{"formula": "bare TiN(100)", "case": "C atom (bonded to 3 H and C) of intact adsorbed SiMe3(OEt), coverage 0.86 per nm²", "xc": "r2SCAN ΔSCF on r2SCAN+rVV10 geometries", "remark": "its lab check passed, but had no case like this; the hole is probably overscreened in this small cell", "binding energy of the C 1s photoemission line (zero at the Fermi level, calibrated using one measured line) [eV]": 286.46}
{"formula": "Ga-substituted Si3Ge (P-4m2, 2.08% of Si atoms replaced, dopant density 7.5×10²⁰ cm⁻³)", "case": "ordered alloy, periodic array of neutral dopants, site beside 2 Si and 2 Ge, at the undoped r2SCAN lattice, site symmetry mm2", "xc": "r²SCAN", "remark": "not checked against measurements; another form is close in energy, and other methods may prefer it", "average distance from Ga to its nearest neighbors [Å]": 2.403, "minimum nearest-neighbour distance of Ga [Å]": 2.387, "longest first-neighbour distance around the gallium atom [Å]": 2.419, "shift of Ga away from its nominal lattice site [Å]": 0.02, "average nearest-neighbor distance of the replaced atom in the undoped crystal [Å]": 2.379, "mean Δa/a0 (free cell) [%]": 0.069}
{"formula": "O4SiZr", "sg": "I4_1/amd", "case": "P_{i} diffusion, path: the lowest for long-range travel along one line, charge -1", "xc": "r²SCAN", "remark": "a rival form or path lies close; not checked against measurements", "migration volume (positive if pressure raises the barrier) [Å^3]": -1.1, "rate of change of the diffusion barrier with equibiaxial tensile strain in the (001) plane [meV/%]": -29, "min. dE_m/dε over orientations (uniaxial stress ∥ [100], tensile ε > 0) [meV/%]": -59, "highest change in migration barrier per unit tensile strain over all orientations, uniaxial stress along [100] [meV/%]": 31}
{"formula": "one iridium atom on an unsupported, defect-free monolayer of 1T-TiS2", "case": "at the transition state for passing through", "xc": "r2SCAN+rVV10", "magnitude of z relative to the sheet midplane [Å]": 0.31, "electrons lost by Ir according to Bader charge analysis [e]": -0.08, "Hirshfeld spin population of Ir, N↑ − N↓ [μB]": 0.12, "total spin moment of the cell [μB]": 0.97, "distance of closest approach between Ir and S atoms [Å]": 2.33, "distance of closest approach between Ir and Ti atoms [Å]": 2.35}
{"formula": "amorphous Al2O3 with 7.2 OH per nm²", "case": "Mo(CO)6 adsorbed on a full inhibitor layer of butanoic acid (bound by nPrCOOH + OH* → C4H7O2* + H2O; 4.5 per nm²), 1.11 nm² cell", "xc": "r2SCAN+rVV10", "remark": "one patch of a glass that a learned potential made; the slab has a lower form", "closest C···H contact, C of the molecule to H of an inhibitor [Å]": 2.66, "z-position of the precursor Mo relative to the top heavy atom of the undisturbed layer [Å]": 1.9, "total Bader charge of the adsorbed molecule [e]": -0.02}
{"formula": "the aqueous cleavage of the Si-N bond of SiH3-NHSiH3 (a cluster model of hydrogen-rich nitride or polysilazane) by HF with H3O⁺", "case": "3 further explicit waters, etchant at 1 mol/L, its parts already together, associative path", "xc": "ωB97M-V/SMD//B3LYP-D4", "remark": "this method missed its lab check; ωB97M-V's Si-N barriers are far below those from measured etch rates", "free energy of activation ΔG_act (25 °C, max. rise from reactants or any prior minimum) [kJ mol⁻¹]": 24.4, "log10 of the reaction rate per bond in 1/s from the Eyring equation at 25 °C with the preassociated etchant complex at 1 M": 8.5}
{"formula": "Cu", "sg": "Fm-3m", "case": "substitutional-interstitial Ti-O pair (Ti on the Cu site), 108-site supercell, 1.82 Å apart, sharing 4 host neighbours, O beside 5 Cu", "xc": "RPBE on rescaled r2SCAN geometries", "remark": "not checked against measurements", "E_bind (> 0 attractive, < 0 repulsive) [eV]": 1.313}
{"formula": "scandium-doped wurtzite AlN (25% of cation sites)", "case": "(0001) film at -3% biaxial strain, one quasi-random Al36Sc12N48 cell, single domain", "xc": "GGA-PBEsol", "remark": "not checked against measurements", "elastic stiffness C11 [GPa]": 343, "elastic stiffness C12 [GPa]": 171, "elastic stiffness C13 [GPa]": 134, "elastic stiffness C33 [GPa]": 306, "elastic stiffness C44 [GPa]": 78}
{"formula": "amorphous mixed oxide of indium, gallium and zinc in the atomic proportions 4:1:1", "case": "O atom (bonded to 3 In at 2.07 to 2.11 Å), defect-free, quenched sample 1", "xc": "r2SCAN with semicore states", "remark": "such values missed their lab check; a learned potential made the glass", "¹⁷O quadrupolar coupling constant C_Q [MHz]": 5.06}
{"formula": "wurtzite CoO(0001) with 5.7 bridging OH per nm² (a model of cobalt's native oxide)", "case": "reaction O-H* + Hf(NEtMe)4 → O-Hf(NEtMe)3* + HNEtMe (Hf(NEtMe)4 = tetrakis(ethylmethylamido)hafnium), 1.40 nm² cell, gas at 10 Pa", "xc": "transition-state theory on optB88-vdW//r2SCAN+rVV10", "remark": "r2SCAN+rVV10 missed its lab check on sticking probabilities; includes a rearrangement of the surface; this method nearly closes the oxide's gap", "log10 of the net turnover frequency in s⁻¹ at 150 °C, neglecting competing reactions": 4.1, "log10 of the net turnover frequency in s⁻¹ at 250 °C, neglecting competing reactions": 4.1, "log10 of the net turnover frequency in s⁻¹ at 350 °C, neglecting competing reactions": 4.0, "log10 of the net turnover frequency in s⁻¹ at 450 °C, neglecting competing reactions": 4.0}
{"formula": "gas-phase dissociative electron attachment e⁻ + CoCp2 → CoCp⁻ + Cp", "xc": "r2SCAN-D4//ωB97X-D3(BJ)", "remark": "not checked against measurements; a ground state's spin is unsure; a structure keeps a stray imaginary mode", "thermochemical threshold at 0 K [eV]": 2.98}
{"formula": "Al5W", "sg": "P6322", "case": "Al vacancy, the 6g Al site", "xc": "r2SCAN + dilute-defect thermodynamics", "remark": "not checked against measurements", "effective defect formation energy in the stoichiometric compound at low temperature [eV]": 1.55}
{"formula": "gas-phase dissociation SiH(NEt2) → SiH + NEt2", "xc": "B2GP-PLYP-D3(BJ)//ωB97X-D3(BJ)", "remark": "not checked against measurements", "bond dissociation energy at 0 K [eV]": 4.04}
{"formula": "Si(100)(2×1) with H–Si–Si–H dimers after replacement of H by Cl to a coverage of 0.8 × 10¹⁴ atoms/cm²", "case": "recoil ejection of Cl from the surface, kick along the outward normal to the Cl atom, which has 1 Cl-Si bond to the surface and is outermost, 1.18 nm² cell at 0 K, one trajectory after a recoil of 5.013 eV", "xc": "r2SCAN molecular dynamics", "magnetisation integrated within the Cl's atomic spheres at t = 10.17 fs [μB]": 0.00, "magnetisation integrated within the Cl's atomic spheres at t = 22.44 fs [μB]": 0.00, "magnetisation integrated within the Cl's atomic spheres at t = 35.64 fs [μB]": 0.00, "magnetisation integrated within the Cl's atomic spheres at t = 53.24 fs [μB]": 0.32, "magnetisation integrated within the Cl's atomic spheres at t = 77.44 fs [μB]": 0.44}
{"formula": "the aqueous cleavage of the Si-Si bond of Si(OSiH3)2(SiH3)-SiH3 (a cluster model of silicon under its native oxide) by HF2⁻", "case": "3 further explicit waters, etchant at 1 mol/L, associative path", "xc": "ωB97M-V/SMD//B3LYP-D4", "remark": "this method missed its lab check", "electronic energy of the post-reaction complex with respect to the separated reactants [kJ mol⁻¹]": -192.0}
{"formula": "Al", "sg": "Fm-3m", "case": "in tension along [111], other stresses relaxed", "xc": "RPBE", "remark": "past the first instability in r2SCAN", "true tensile stress σ at ε = 17.5% [GPa]": 9.04, "true tensile stress σ at ε = 20% [GPa]": 9.53, "true tensile stress σ at ε = 22.5% [GPa]": 9.87, "true tensile stress σ at ε = 25% [GPa]": 10.1, "true tensile stress σ at ε = 27.5% [GPa]": 10.2, "true tensile stress σ at ε = 30% [GPa]": 10.2}
{"formula": "AlBrCl* → AlCl* + Br* on the Al-terminated Al3Ta(110) surface", "xc": "harmonic transition-state theory on optB88-vdW//rev-vdW-DF2", "remark": "the same calculation in rev-vdW-DF2 missed its lab check on barriers", "log10 k_fwd (s⁻¹) at 200 °C": 6.6, "log10 k_fwd (s⁻¹) at 300 °C": 7.6, "log10 k_fwd (s⁻¹) at 400 °C": 8.4, "log10 of the reverse rate coefficient in s⁻¹ per surface site at 300 °C, for unit coverages of the reacting species": 11.3}
{"formula": "amorphous WO3 with 4.1 OH/nm² (model of the native oxide on W)", "case": "reaction O-H* + MoOF4 → O-MoOF3* + HF, 1.46 nm² cell", "xc": "ωB97M-V//r2SCAN+rVV10", "remark": "not checked against measurements; one patch of a glass that a learned potential made", "reaction energy to the adsorbed products, relative to the separated reactants [eV]": -0.54, "ΔEr for non-interacting reactants going to non-interacting products [eV]": 0.41, "overall reaction energy, separated reactants to separated products (annealed surface) [eV]": -0.16, "energy of desorption of the volatile product [eV]": 0.95}
{"formula": "gas-phase fragmentation of (CF3)2CHOH into separated CF3CHCF3⁺ (isomerized) and OH⁻ ions by inelastic electron scattering", "case": "parent molecule: hexafluoroisopropanol", "xc": "r2SCAN-D4//ωB97X-D3(BJ)", "remark": "not checked against measurements", "thermochemical threshold at 0 K [eV]": 11.56}
{"formula": "monoclinic HfO2", "sg": "P21/c", "case": "S on O's site, charge -1, spin 1/2, on the O site with 3 Hf at a mean 2.08 Å, about C1 symmetry, nucleus: Hf with 7 O at 2.06 to 2.27 Å, 3.13 Å from the atom with the most spin", "xc": "HSE", "remark": "hardly checked against measurements for such a metal; the orbital term is left out, and may be large; the isotropic part lacks core polarization", "¹⁷⁷Hf Fermi contact hyperfine interaction [MHz]": -22.4, "dipolar ¹⁷⁷Hf hyperfine coupling constant T (A∥ = a_iso + 2T) [MHz]": 6.01}
{"formula": "surface reaction RuH(PF3)4_ads → Ru(PF3)4_ads + H_ads on single-crystal Ru(0001)", "xc": "harmonic transition-state theory on rev-vdW-DF2", "remark": "this method missed its lab check on barriers; the barrier may be too low, as DFT didn't follow the whole path", "log10 of the reverse rate coefficient in s⁻¹ per surface site at 300 °C, for unit coverages of the reacting species": 5.2}
{"formula": "amorphous mixed oxide of indium, gallium and zinc in the atomic proportions 1:3:2", "case": "Ga atom (neighbours O at 1.83, 1.84 and 1.84 Å; H at 1.57 Å; nearest metal Ga at 3.07 Å; 1.57 Å from the defect) at an O vacancy holding two H (charge +2; as one H on metal and a hydroxyl; the missing O was bonded to 2 Ga and 1 Zn; nearest metals Ga at 1.7 Å, Zn at 1.9 Å, Ga at 2.5 Å, Ga at 3.1 Å and In at 3.5 Å)", "xc": "LAK ΔSCF on r2SCAN geometries", "remark": "not checked against measurements; a learned potential made the glass; without the cell's charged background, about 0.2 eV higher per unit of positive charge", "Ga 2p core-level shift (CLS) from the mean Ga binding energy in the pristine film [eV]": -0.20}
{"formula": "Al7InN8", "sg": "Cm", "case": "phosphorus substitutional on aluminum (P_{Al}), an ordered alloy, on the 2a site with 4 N neighbours at a mean 1.91 Å", "xc": "r²SCAN", "nearest-neighbor P-N distance (charge state 0) [Å]": 1.78, "displacement of P from the lattice site in charge state 0 [Å]": 0.16}
{"formula": "sinoite (N2OSi2)", "case": "aluminum substitutional on silicon (Al_{Si}), in its lowest form at each charge", "xc": "HSEsol", "remark": "the supercell may bias an open shell's anisotropy; not checked against measurements", "minimum eigenvalue of the elastic dipole tensor P(q = +1), electron chemical potential at the VBM (positive for a defect that expands the host) [eV]": 1.8, "middle eigenvalue of the elastic dipole tensor, charge state +1, EF at the valence band maximum (positive for lattice expansion) [eV]": 3.4, "P1 in the +1 charge state for EF = Ev (elastic dipole principal values ordered P1 ≥ P2 ≥ P3, positive for dilatation of the crystal) [eV]": 6.8}
{"formula": "neutral C atom interacting with a neutral Ir atom in vacuum", "case": "lowest electronic state found, head-on collision, by centre-of-mass energy", "xc": "scalar-relativistic LDA", "remark": "not checked against measurements", "distance of closest approach at 300 eV [Å]": 0.644, "distance of closest approach at 1000 eV [Å]": 0.4444, "distance of closest approach at 3000 eV [Å]": 0.2964}
{"formula": "perovskite-structured CaTiO3", "case": "(110) film at -2% biaxial strain, space group Pnma, pseudocubic axes a ≤ b, single domain at 0 K and fixed strain", "xc": "DFT-LDA", "remark": "the same calculation in r2SCAN+rVV10 missed its lab check; functionals disagree over twofold along one direction; r2SCAN+rVV10 overestimates undoped CaTiO3's permittivity", "lowest principal static dielectric constant": 65.5, "middle principal value of the diagonalised static permittivity tensor": 220, "ε_static (largest eigenvalue)": 231}
{"formula": "the Σ59 (553)[1-10] symmetric tilt grain boundary in fluorite NiSi2", "xc": "r2SCAN + Landauer transport", "remark": "this method missed its lab check on pure metals' clean boundaries", "specific resistance [fΩ m²]": 3.49, "mean electron reflectivity [%]": 66.4, "Landauer conductance per unit area [×10¹⁵ S/m²]": 0.1904}
{"formula": "amorphous InGaZnO4", "case": "H atom (neighbours Ga at 1.67 Å (which has 4 O), Zn at 1.87 Å (3 O); nearest O at 2.54 and 2.58 Å) at an O vacancy holding one H (charge -1; as H on metal; the missing O was bonded to 1 In, 1 Ga and 2 Zn; nearest metals Ga at 1.7 Å, Zn at 2.0 Å, Zn at 2.4 Å, In at 3.1 Å and Ga at 3.2 Å)", "xc": "LAK on r2SCAN geometries", "remark": "such values missed their lab check, which had only other elements; a learned potential made the glass; it may ionize in a larger cell; metals trap two of the electrons, and in HSE06 such forms are almost never as stable as charge +1", "C_Q (e²qQ/h) of ²H [MHz]": 0.065, "ηQ": 0.06}
{"formula": "beta-brass (CuZn)", "sg": "Pm-3m", "xc": "rev-vdW-DF2", "remark": "has imaginary modes", "d_min(Cu-Cu) [Å]": 2.947, "shortest copper-zinc distance [Å]": 2.552, "d_min(Zn-Zn) [Å]": 2.947}
{"formula": "gas-phase electron-impact dissociative ionization e + TaH2F3 → TaH2F2⁺ + F + 2e", "xc": "ωB97M-V//ωB97X-D3(BJ)", "remark": "not checked against measurements", "thermochemical threshold at 0 K [eV]": 13.80}
{"formula": "CH2CH2CH2CH2CH ring adsorbed on the silicon-terminated (210) face of TiSi (axes ordered b < c < a)", "xc": "RPBE//rev-vdW-DF2", "remark": "the same calculation in rev-vdW-DF2 missed its lab check", "formation energy (reference species: CH4(g), H2(g)) [eV]": 5.16}
{"formula": "a-SiO2 with a surface OH coverage of 4.1 per nm²", "case": "reaction [CH3O3S]* + Ru(tmm)(CO)3 → [CH3O3S]Ru(tmm)(CO)2* + CO (Ru(tmm)(CO)3 = tricarbonyl(trimethylenemethane)ruthenium) at a full inhibitor layer of methanesulfonic acid (bound by MeSO3H + OH* → CH3SO3* + H2O; 3.4 per nm²), less one molecule per cell,, 1.45 nm² cell, gas at 10 Pa", "xc": "transition-state theory on r2SCAN+rVV10", "remark": "not checked against measurements; an unconfirmed saddle; one patch of a glass that a learned potential made; the slab has a lower form; with estimated vibrations", "log10 of the net turnover frequency in s⁻¹ at 150 °C, neglecting competing reactions": -17.0, "log10 of the net turnover frequency in s⁻¹ at 250 °C, neglecting competing reactions": -14.1, "log10 of the net turnover frequency in s⁻¹ at 350 °C, neglecting competing reactions": -12.1}